DFT results

| compound | symmetry | system | theory | remark | result |
|---|---|---|---|---|---|
| wurtzite ZnO | P63mc | Ag on Zn's site next to F on O's site, charge +1, spin 1/2, about Cs symmetry, nucleus: Zn with 4 O at 1.96 to 1.99 Å, 3.25 Å from the atom with the most spin, mean of 2 alike | HSE06 hybrid DFT | the isotropic part lacks core polarization | isotropic ⁶⁷Zn hyperfine coupling a -5.11 MHz; axial ⁶⁷Zn hyperfine coupling b (A∥ = a + 2b) -0.41 MHz |
| SiH₂CH₃/NbSi₂(101̄2) (Si termination, CH₃ precoverage 7.8 nm⁻²) | - | 1.53 nm² cell | rev-vdW-DF2 | the surface itself rearranges; the layer rearranges into a higher form than its reference, and a lower one may exist; an adsorbed state may be short-lived; may include a further rebuilding of the surface | shortest bond from adsorbate Si to surface Si 2.50 Å; shortest bond from adsorbate Si to surface Nb 2.56 Å; shortest bond from adsorbate H to surface Nb 1.86 Å; C-H bond length within the adsorbate 1.10 Å; C-Si bond length within the adsorbate 1.90 Å; longest Si-H bond length within the adsorbate 1.83 Å |
| amorphous multicomponent oxide with In, Ga and Zn cations in a mole ratio of 2:1:3 | - | Ga atom (bonded to 4 O at 1.82 to 1.90 Å) (the higher in coupling of 2 such), defect-free, quenched sample 7 | HSE06 on r2SCAN geometries | such values missed their lab check; a learned potential made the glass | quadrupole coupling C_Q of ⁷¹Ga 20.4 MHz |
| hydroxylated α-cristobalite SiO₂(101) (single silanols, 4.9 OH/nm²) | - | C atom (in a molecule with no bond to the surface; bonded to 3 H and C; one of 2 alike) of intact adsorbed acetylacetone (enol), coverage 0.61 per nm² | PBEsol ΔSCF on r2SCAN+rVV10 geometries | not checked against measurements | core-level C 1s binding-energy shift (relative to C bonded to 3 H and C in gaseous Hacac, a mean over 2 such atoms) -0.24 eV |
| luzonite Ga3AlAs4 | P-43m | Sr on Al's site, an ordered alloy | DD-RSH-CAM | a lower state may be missing; this method missed its lab check | transition level above valence band (0/-1) 0.52 eV; transition level below conduction band (0/-1) 1.37 eV |
| amorphous In-Ga-O with In:Ga = 1:2 | - | In atom (bonded to 7 O; 3.56 Å from the defect) at an O vacancy (charge +2; the missing O was bonded to 2 Ga; nearest metals Ga at 2.2 Å, Ga at 2.7 Å, Ga at 2.9 Å, In at 3.4 Å and In at 3.5 Å) | r2SCAN meta-GGA | such values missed their lab check, which had only other elements; a learned potential made the glass | quadrupole coupling C_Q of ¹¹⁵In -53 MHz; field-gradient asymmetry η 0.73 |
| oxygen vacancy in amorphous indium–gallium–zinc oxide (In:Ga:Zn atomic ratio 5:1:3) | - | - | HISS | a learned potential made the glass; not checked against measurements; some of its traps are shallow in r2SCAN, and may ionise in a larger cell | standard deviation over samples of the transition level (+2/0, between each charge's most stable site) 0.17 eV |
| SiH₃Cl* → SiH₂Cl* + H* step on Si-terminated TaSi₂(101̄2) at a CH₃ precoverage of 7.9 nm⁻² | - | 1.53 nm² cell | r2SCAN+rVV10//rev-vdW-DF2 | the same calculation in rev-vdW-DF2 missed its lab check on clean surfaces' barriers; the layer has a lower arrangement that the search missed; the surface itself rearranges; any barrier to entering the layer is left out | energy of the transition state relative to the gas-phase reactant -0.39 eV |
| amorphous Ga-Zn-O with Ga:Zn = 1:1 | - | Zn atom (bonded to 4 O; to 5 O without the defect; 2.87 Å from the defect) at interstitial H (charge +1; as a hydroxyl; nearest metals Ga at 2.4 Å, Zn at 2.6 Å, Ga at 2.7 Å, Zn at 2.9 Å and Ga at 3.1 Å) | r2SCAN meta-GGA | such values missed their lab check; a learned potential made the glass; the sign means little, as η is near 1 | quadrupole coupling C_Q of ⁶⁷Zn -22.8 MHz; field-gradient asymmetry η 0.97 |
| interstitial Ir in amorphous La₂Hf₂O₇ | - | charge +3, mean over cells' lowest sites | r2SCAN meta-GGA | a learned potential made the glass | Bader charge of Ir 1.21 e; net spin moment 2 μB |
| wurtzite AlN | P6₃mc, #186 | Ir_{Al} defect, net spin 2 μB at charge 0 and 3 μB at charge -1 | r2SCAN meta-GGA | such values missed their lab check | relaxation energy (charge 0, from the geometry of charge -1) 0.87 eV; Huang Rhys factor (charge 0, from the geometry of charge -1) 44; effective phonon energy (charge 0, along the 0/-1 configuration coordinate) 16 meV; relaxation energy (charge -1, from the geometry of charge 0) 0.95 eV; Huang Rhys factor (charge -1, from the geometry of charge 0) 44; effective phonon energy (charge -1, along the 0/-1 configuration coordinate) 18 meV |
| Si(100)-(2×1), with one H on each dimer atom | - | etch step (*Si)2(*SiH)Si• + BCl3(g) → (*Si)2(*SiH)SiCl + BCl2(g) (the dangling bond taking Cl from BCl3), 1.18 nm² cell | r2SCAN+rVV10 | its k-points omit Γ, so the gap may be too wide | highest occupied level of the slab (before the step, relative to vacuum) -5.10 eV; lowest unoccupied level of the slab (before the step, relative to vacuum) -3.97 eV; highest occupied level of the slab (after the step, with any gaseous product gone, relative to vacuum) -5.46 eV |
| gas-phase dissociation VHEt3 → VHEt2 + C2H5 | - | - | ωB97M-V//ωB97X-D3(BJ) | not checked against measurements | bond dissociation energy at 0 K 1.72 eV |
| one zirconium atom on an unsupported 1H-MoTe₂ monolayer with a pair of tellurium vacancies stacked directly above one another in the two faces | - | - | RPBE on r2SCAN+rVV10 geometries | the same calculation in r2SCAN+rVV10 missed its lab check | energy relative to the free atom (at the transition state for passing through) -4.50 eV; energy relative to an adatom on the pristine sheet (at the transition state for passing through) -2.73 eV |
| SiHN(C(CH₃)(NCH₃))(CH₃) on NiSi(010) with an Ni/Si-terminated surface, indexed with b < a < c | - | - | rev-vdW-DF2 | - | shortest bond from adsorbate N to surface Si 1.78 Å; shortest bond from adsorbate C to surface Si 2.02 Å; shortest bond from adsorbate N to surface Ni 2.12 Å; shortest bond from adsorbate Si to surface Ni 2.25 Å; shortest bond from adsorbate Si to surface Si 2.27 Å; longest C-N bond length within the adsorbate 1.53 Å |
| a-C:H (36 at.% H, C₉₆H₅₄) | - | reaction C=C + HBr → C(Br)-CH of one molecule with one C=C bond, lowest found in a search over such bonds | rev-vdW-DF2 on r2SCAN+rVV10 geometries | barely checked against measurements; the glass is a bond-switching model; probably about 0.2 eV too low, to judge by coupled cluster on molecules | transition-state energy (relative to the free gas and the empty glass) 0.44 eV |
| monoclinic HfO₂ | P2₁/c, #14 | Ba_{Hf}–Fᵢ center, charge -1, on the O site with 3 Hf at 2.04 to 2.14 Å, atom: Ba with 7 O at 2.41 to 2.70 Å and 1 F at 2.42 Å, part of the defect | r2SCAN meta-GGA | - | Bader charge of Ba (ground state) 1.59 e |
| cubic GaAs | - | Ptᵢ defect, charge 0, atom: Ga with 4 As at 2.41 to 2.64 Å and 1 Pt at 2.46 Å, 2.5 Å from the defect | r2SCAN meta-GGA | - | Bader charge of Ga (ground state) 0.68 e; change in the Bader charge of Ga (from the perfect crystal) 0.01 e |
| polar orthorhombic (Pca21) ZrO₂ with La on 6.25% of the cation sites and Mo on 3.12% of the cation sites | - | stress-free, one quasi-random Zr29La2MoO64 cell, uniform polarization reversal with the polar and spacer layers swapping roles | r2SCAN+rVV10 | - | mean travel of the anions relative to the cations 0.560 Å; effective charge of an anion over its travel -1.97 e |
| beta-Ga2O3 | C2/m | C on O's site next to a vacancy of O, charge -1, spin 1/2, on the O site with 3 Ga at a mean 1.91 Å and the O site with 4 Ga at a mean 2.01 Å, about Cs symmetry, nucleus: O with 4 Ga at 1.89 to 2.06 Å, 1.89 Å from the atom with the most spin | HSE06 hybrid DFT | this charge is never the stable one | principal ¹⁷O hyperfine value (smallest in size) -35.9 MHz; principal ¹⁷O hyperfine value (middle in size) -36.3 MHz; principal ¹⁷O hyperfine value (largest in size) -62.1 MHz; core-polarization part of the isotropic ¹⁷O hyperfine coupling 6.46 MHz |
| m-ZrO₂(1̄11) fluorinated to 18.0 F per nm² | - | reaction Zr(OiPr)* + 3 F* → Zr vacancy + ZrF3(OiPr)(g) at a top Zr atom (originally bonded to 6 F; already out on the surface, 6.4 Å from its lattice site), in a rebuilt form of the surface, 1.33 nm² cell | RPBE//r2SCAN+rVV10 | not checked against measurements; includes a rearrangement of the surface; the surface has many rebuilt forms, and lower ones may exist; the surface is metastable, as it has a lower form | desorption energy of the etch product -0.96 eV |
| Ru(dmbd)(CO)₃* → Ru(CH₃C(CH)C(CH₂)CH₃)(CO)₃* + H* on Ru(0001) with 3.8 CO nm⁻² preadsorbed | - | 1.59 nm² cell, dmbd: 2,3-dimethylbutadiene | RPBE//rev-vdW-DF2 | the clean surface's value is doubtful | energy of the transition state less that on the clean surface, both relative to the gas 0.68 eV |
| gas-phase ion-pair formation e⁻ + YCl2(NEt2) → YCl(NEt2)⁺ (rearranged) + Cl⁻ + e⁻ | - | - | ωB97M-V//ωB97X-D3(BJ) | not checked against measurements | thermochemical threshold energy at 0 K 7.31 eV |
| perovskite cell of 8 SrHfO₃ units with co-substitution of 1 Hf by In and 1 O by F | - | lowest arrangement found, stress-free, space group P1 | r2SCAN+rVV10 | not checked against measurements | effective coordination number of Hf 6; largest displacement of Hf from its ideal site 0.11 Å; mean bond length of In 2.131 Å; shortest bond of In 2.093 Å; effective coordination number of In 5.9; largest displacement of In from its ideal site 0.09 Å |
| monoclinic ordered Ga₀.₁₂₅Al₀.₈₇₅N | Cm, #8 | Ag_{Ga} defect, an ordered alloy, in the growth that favours it most, with chemical potentials relative to the elements of 0 eV for Ag and -0.27 eV for Ga | r2SCAN with HSE06 band edges + a polaron self-interaction correction | not converged with the cell's size; not checked against measurements | formation energy with Fermi level at valence band top (charge -1) 7.86 eV; formation energy with Fermi level in mid gap 5.24 eV |
| Si₃N₄ on polar GaN surfaces | - | N atom (bonded to 3 Si at 1.70 to 1.78 Å; 1.8 Å from the defect's centre; 3.7 Å into the amorphous Si3N4 from the interface at the N face (000-1) of GaN) at a Si dangling bond (backed by three N) (charge 0; spin moment 1 μB; 5.1 Å into the amorphous Si3N4 from the interface at the N face (000-1) of GaN) in a stack | PBEsol ΔSCF on HSE06 geometries | atoms' shifts narrowly missed their lab check; one small model of the interface; the mean of any spin-split line | core-level N 1s binding-energy shift (relative to the same atom without the defect) -0.06 eV |
| (314̄0)-oriented 180° domain wall in CuBr with the wurtzite structure | - | an IDB* with a kink every 3½ cells, whose step moves those kinks | r2SCAN+rVV10 | not checked against measurements; the cell's two walls may interact; the functionals may have ended in unlike forms of the wall | wall energy -14.7 mJ/m² |
| oxidation of the Si-Si bond of cluster-model SiGe, Si(OH)₃-Si(GeH₃)₃, by peracetic acid (PAA) in water | - | 3 further explicit waters, etchant at 1 mol/L, multistep oxidation | ωB97M-V/SMD//B3LYP-D4 | this method missed its lab check | gas-phase electronic part of the Gibbs energy barrier at 25 °C 22.8 kJ/mol; continuum solvation part of the Gibbs energy barrier at 25 °C -15.8 kJ/mol; zero-point part of the Gibbs energy barrier at 25 °C 3.0 kJ/mol; thermal enthalpy part of the Gibbs energy barrier at 25 °C -2.7 kJ/mol; entropic (-TΔS) part of the Gibbs energy barrier at 25 °C 64.2 kJ/mol |
| prereaction complex for gas-phase formation of Hf(OOH)F₃ and HF from HfF₄ and H₂O₂ by protonolysis | - | singlet | PW6B95-D3(BJ)//ωB97X-D3(BJ) | not checked against measurements | enthalpy at 298 K relative to the separated reactants -67.4 kJ/mol |
| silicon dangling-bond defect with one germanium, one oxygen and one silicon neighbor close to the interface of SiO₂ on Si₀.₅Ge₀.₅(001) strained to the silicon lattice constant | - | 0.7 Å into the Si0.5Ge0.5 from interface 2, total charge 0, reaction: Si• + HF → Si-F + H | LC-ωPBE | one path at one site in one model; the released atom ends up bonded, not free; an end point may not be fully relaxed; the path dips below its start; the path dips below its end; not checked against measurements | reaction energy (final less initial state) -0.84 eV |
| reaction Rh(CH2CHCHCH2)(Cp)* + O* → Rh(Cp)* + CH2CHCH(CH2)O* on Rh(100) | - | - | r2SCAN+rVV10//rev-vdW-DF2 | this method puts whole depositions too far uphill; an adsorbate's ring lies on the surface, and has nearly left its metal | reaction energy (each species adsorbed separately) 0.48 eV |
| Zr monomer on Al(100) | - | - | r2SCAN+rVV10 | - | distance to the nearest Al atom (at the easiest hop's saddle) 2.55 Å; height above the clean surface's outermost atom (at the easiest hop's saddle) 1.42 Å; magnitude of its Hirshfeld spin moment (at the easiest hop's saddle) 0.00 μB |